Simulation summary

Crystal, System, Theory, Remark, Result
a-InGaZnO₄, "O atom (neighbours Ga at 1.91 Å (which has 5 O), Zn at 2.11 Å (4 O), In at 2.12 Å (6 O), In at 2.44 Å (6 O)), defect-free, quenched sample 7, 1 eV broadening, energy scale calibrated to ZnO's measured peak", r²SCAN with half a core hole, not checked against measurements; a learned potential made the glass, peak absorption cross section at the oxygen K edge (1st peak out of 2) 1.16 Mb; peak absorption cross section at the oxygen K edge (2nd peak out of 2) 0.32 Mb
amorphous In-Zn oxide (In:Zn = 1:1), "O atom (neighbours Zn at 1.92 Å (which has 4 O), Zn at 1.92 Å (4 O), In at 2.24 Å (5 O), In at 2.44 Å (6 O)), defect-free, quenched sample 2, 1 eV broadening, energy scale calibrated to ZnO's measured peak", r²SCAN with half a core hole, not checked against measurements; a learned potential made the glass, peak absorption cross section at the oxygen K edge (1st peak out of 2) 1.09 Mb; peak absorption cross section at the oxygen K edge (2nd peak out of 2) 0.52 Mb
amorphous indium gallium oxide with an atomic In:Ga ratio of 3:1, "O atom (neighbours In at 2.12 Å (which has 5 O), In at 2.14 Å (5 O), In at 2.16 Å (6 O), In at 2.34 Å (7 O)), defect-free, quenched sample 1, 1 eV broadening, energy scale calibrated to ZnO's measured peak", r²SCAN with half a core hole, not checked against measurements; a learned potential made the glass, peak absorption cross section at the oxygen K edge (1st peak out of 2) 1.06 Mb; peak absorption cross section at the oxygen K edge (2nd peak out of 2) 0.99 Mb
a-Ga₂O₃, "O atom (neighbours Ga at 1.85 Å (which has 4 O), Ga at 1.85 Å (4 O), Ga at 1.93 Å (5 O)), defect-free, quenched sample 3, 1 eV broadening, energy scale calibrated to ZnO's measured peak", r²SCAN with half a core hole, not checked against measurements; a learned potential made the glass, "peak absorption cross section at the oxygen K edge (1st peak out of 4) 1.04 Mb; peak absorption cross section at the oxygen K edge (2nd peak out of 4) 1.17 Mb; O K-edge XAS peak height (absolute cross section, 3rd of 4 peaks) 1.17 Mb; O K-edge XAS peak cross-section (peak 4 of 4) 0.69 Mb"
amorphous InGaZnO_x (In/Ga/Zn molar ratio 1/1/4), "O atom (neighbours Zn at 1.95 Å (which has 4 O), Zn at 2.09 Å (4 O), Zn at 2.12 Å (5 O), In at 2.13 Å (5 O)), defect-free, quenched sample 1, 1 eV broadening, energy scale calibrated to ZnO's measured peak", r²SCAN with half a core hole, not checked against measurements; a learned potential made the glass, O K-edge XANES peak cross-section (only peak) 1.41 Mb
amorphous InGaZnO_x (In/Ga/Zn molar ratio 4/2/3), "O atom (neighbours In at 2.05 Å (which has 4 O), In at 2.07 Å (6 O), In at 2.10 Å (5 O); 2.6 Å from the defect) at an O vacancy (charge 0; the missing O was bonded to 1 In, 1 Ga and 1 Zn; nearest metals Ga at 1.5 Å, Zn at 1.6 Å, In at 2.1 Å, In at 3.2 Å and In at 3.4 Å), 1 eV broadening, energy scale calibrated to ZnO's measured peak", r²SCAN with half a core hole, not checked against measurements; a learned potential made the glass, "peak absorption cross section at the oxygen K edge (1st peak out of 4) 1.01 Mb; peak absorption cross section at the oxygen K edge (2nd peak out of 4) 0.62 Mb; O K-edge XAS peak height (absolute cross section, 3rd of 4 peaks) 0.78 Mb; O K-edge XAS peak cross-section (peak 4 of 4) 0.46 Mb"
amorphous InGaZnO_x (In/Ga/Zn molar ratio 3/1/2), "O atom (neighbours Ga at 1.84 Å (which has 4 O), Zn at 1.94 Å (5 O), In at 2.33 Å (5 O), In at 2.36 Å (6 O)), defect-free, quenched sample 2, 1 eV broadening, energy scale calibrated to ZnO's measured peak", r²SCAN with half a core hole, not checked against measurements; a learned potential made the glass, "peak absorption cross section at the oxygen K edge (1st peak out of 4) 0.80 Mb; peak absorption cross section at the oxygen K edge (2nd peak out of 4) 1.00 Mb; O K-edge XAS peak height (absolute cross section, 3rd of 4 peaks) 1.19 Mb; O K-edge XAS peak cross-section (peak 4 of 4) 0.44 Mb"
amorphous InGaZnO_x (In/Ga/Zn molar ratio 1/2/1), "O atom (neighbours Ga at 1.85 Å (which has 5 O), Zn at 1.91 Å (4 O), In at 2.13 Å (7 O)), defect-free, quenched sample 2, 1 eV broadening, energy scale calibrated to ZnO's measured peak", r²SCAN with half a core hole, not checked against measurements; a learned potential made the glass, "peak absorption cross section at the oxygen K edge (1st peak out of 4) 1.16 Mb; peak absorption cross section at the oxygen K edge (2nd peak out of 4) 0.89 Mb; O K-edge XAS peak height (absolute cross section, 3rd of 4 peaks) 0.75 Mb; O K-edge XAS peak cross-section (peak 4 of 4) 0.55 Mb"
a-In₂O₃, "O atom (neighbours In at 2.12 Å (which has 6 O), In at 2.12 Å (5 O), In at 2.19 Å (5 O)), defect-free, quenched sample 1, 1 eV broadening, energy scale calibrated to ZnO's measured peak", r²SCAN with half a core hole, not checked against measurements; a learned potential made the glass, peak absorption cross section at the oxygen K edge (1st peak out of 2) 1.30 Mb; peak absorption cross section at the oxygen K edge (2nd peak out of 2) 0.95 Mb
amorphous In-Ga-Zn oxide (In:Ga:Zn = 1:1:2), "O atom (neighbours Ga at 1.88 Å (which has 4 O), In at 2.06 Å (5 O), In at 2.19 Å (6 O)), defect-free, quenched sample 2, 1 eV broadening, energy scale calibrated to ZnO's measured peak", r²SCAN with a full core hole, not checked against measurements; a learned potential made the glass, peak absorption cross section at the oxygen K edge (1st peak out of 2) 1.15 Mb; peak absorption cross section at the oxygen K edge (2nd peak out of 2) 0.82 Mb
amorphous In-Ga-Zn oxide (In:Ga:Zn = 2:1:1), "O atom (of a hydroxyl; neighbours In at 2.22 Å (which has 5 O), In at 2.30 Å (6 O), In at 2.45 Å (6 O); H at 0.986 Å; 0.99 Å from the defect) at interstitial H (charge +1; as a hydroxyl; nearest metals In at 2.6 Å, Ga at 2.6 Å, In at 2.6 Å, Ga at 2.6 Å and In at 2.9 Å), 1 eV broadening, energy scale calibrated to ZnO's measured peak", r²SCAN with a full core hole, not checked against measurements; a learned potential made the glass; includes a lasting rearrangement of the glass, peak absorption cross section at the oxygen K edge (1st peak out of 2) 0.92 Mb; peak absorption cross section at the oxygen K edge (2nd peak out of 2) 1.22 Mb
amorphous InGaZnO_x (In/Ga/Zn molar ratio 1/3/2), "O atom (neighbours Ga at 1.85 Å (which has 4 O), Zn at 2.10 Å (4 O), In at 2.11 Å (5 O)), defect-free, quenched sample 2, 1 eV broadening, energy scale calibrated to ZnO's measured peak", LAK with a full core hole on r²SCAN geometries, not checked against measurements; a learned potential made the glass, peak absorption cross section at the oxygen K edge (1st peak out of 2) 1.10 Mb; peak absorption cross section at the oxygen K edge (2nd peak out of 2) 0.41 Mb
amorphous indium gallium oxide with an atomic In:Ga ratio of 1:1, "O atom (neighbours In at 2.17 Å (which has 5 O), In at 2.17 Å (5 O), In at 2.19 Å (6 O), In at 2.31 Å (6 O)), defect-free, quenched sample 4, 1 eV broadening, energy scale calibrated to ZnO's measured peak", LAK with a full core hole on r²SCAN geometries, not checked against measurements; a learned potential made the glass, peak absorption cross section at the oxygen K edge (1st peak out of 2) 1.12 Mb; peak absorption cross section at the oxygen K edge (2nd peak out of 2) 0.89 Mb
amorphous InGaZnO_x (In/Ga/Zn molar ratio 1/3/6), "O atom (neighbours Ga at 1.83 Å (which has 3 O), Zn at 2.04 Å (4 O), Zn at 2.12 Å (4 O), Zn at 2.21 Å (3 O); 2.49 Å from the defect) at an O vacancy (charge 0; the missing O was bonded to 1 Ga and 3 Zn; nearest metals Zn at 1.4 Å, Zn at 1.6 Å, Zn at 2.0 Å, Ga at 2.5 Å and Zn at 2.9 Å), 1 eV broadening, energy scale calibrated to ZnO's measured peak", LAK with a full core hole on r²SCAN geometries, not checked against measurements; a learned potential made the glass, "peak absorption cross section at the oxygen K edge (1st peak out of 4) 1.05 Mb; peak absorption cross section at the oxygen K edge (2nd peak out of 4) 0.66 Mb; O K-edge XAS peak height (absolute cross section, 3rd of 4 peaks) 0.63 Mb; O K-edge XAS peak cross-section (peak 4 of 4) 0.44 Mb"
amorphous In-Ga-Zn oxide (In:Ga:Zn = 2:1:2), "O atom (neighbours Zn at 1.90 Å (which has 5 O), Zn at 1.92 Å (4 O), In at 2.06 Å (5 O)), defect-free, quenched sample 4, 1 eV broadening, energy scale calibrated to ZnO's measured peak", LAK with a full core hole on r²SCAN geometries, not checked against measurements; a learned potential made the glass, "peak absorption cross section at the oxygen K edge (1st peak out of 3) 0.87 Mb; peak absorption cross section at the oxygen K edge (2nd peak out of 3) 1.09 Mb; O K-edge XAS peak height (absolute cross section, 3rd of 3 peaks) 0.39 Mb"